First-principles data

formula; symmetry; method; heat of formation [eV per atom]
monoclinic La3MgPt; C2/m; r2SCAN; -0.5